DFT results

L11 NiCu in R-3m, +2% (0001) biaxial strain | WC (remark: doubtful) | density of states within about 0.2 eV of the Fermi level 0.904 states/eV per atom
monoclinic Ti₂SiTe₆ in C2/m, -1% (001) biaxial strain | rev-vdW-DF2 | density of states within about 0.2 eV of the Fermi level 0.432 states/eV per atom | mean in-plane stress, positive in tension -0.999 GPa
trigonal Hf₄Ru₂BN in P-3m1, at the lattice parameters of Hf₄Mo₂BN | GGA-PBEsol | density of states within about 0.2 eV of the Fermi level 0.741 states/eV per atom
monoclinic CrMoB₈ in C2/m | DFT-LDA | density of states within about 0.2 eV of the Fermi level 0.107 states/eV per atom
hexagonal YNi₄Al in P-6m2 | DFT-LDA | density of states within about 0.2 eV of the Fermi level 0.697 states/eV per atom
hexagonal CuS in P6₃mc, under 12 GPa pressure | GGA-PBEsol | density of states within about 0.2 eV of the Fermi level 0.620 states/eV per atom
rhombohedral GeHfCSn in R3m | GGA-PBEsol | density of states within about 0.2 eV of the Fermi level 0.386 states/eV per atom | mean Fermi velocity 7.169 10⁵ m/s
tetragonal RuCoSi₂ in P4/mmm | TPSS | density of states within about 0.2 eV of the Fermi level 0.441 states/eV per atom | mean Fermi velocity 3.972 10⁵ m/s
BiSbO4 in P-4m2, at 10 GPa | optB88-vdW | density of states within about 0.2 eV of the Fermi level 0.225 states/eV per atom
TiSnSe4 in Cmmm | GGA-PBEsol | density of states within about 0.2 eV of the Fermi level 0.314 states/eV per atom
tetragonal Sr₂RuSnO₆ in P4/mmm, under 5 GPa pressure | WC | density of states within about 0.2 eV of the Fermi level 0.455 states/eV per atom | spin polarisation near the Fermi level -6.75 % | largest spin moment on one atom 0.328 μB
tetragonal FePtNi₆ in P4/mmm, uniaxial strain ∥ [001]: +0.75% | GGA-PBE | density of states within about 0.2 eV of the Fermi level 1.265 states/eV per atom | spin polarisation near the Fermi level -67.62 % | largest spin moment on one atom 2.876 μB | energy relative to the unstrained cell 0.303 meV/atom | uniaxial stress, positive in tension 1.188 GPa
orthorhombic HfTiSi₂ in Cmmm | PW91 | density of states within about 0.2 eV of the Fermi level 0.534 states/eV per atom
ScTaNb2Mn2 in Imm2 | GGA-PBEsol | density of states within about 0.2 eV of the Fermi level 0.733 states/eV per atom
hexagonal ZrSe in P6₃/mmc | PW91 | density of states within about 0.2 eV of the Fermi level 0.373 states/eV per atom | mean Fermi velocity 4.170 10⁵ m/s
orthorhombic Pb₂RuSnO₆ in Pmm2 | GGA-PBE | density of states within about 0.2 eV of the Fermi level 0.300 states/eV per atom | spin polarisation near the Fermi level -23.83 % | largest spin moment on one atom 1.232 μB